crystal & symmetry & method & remark & energy of mixing from Sn2GeSiO8 and Zr2GeSiO8 in the Imm2 structure [meV/atom] \\
\hline
ZrSnGeSiO₈ & Imm2 & r²SCAN & doubtful: the cell and its end members may not have kept one structure & 10.51 \\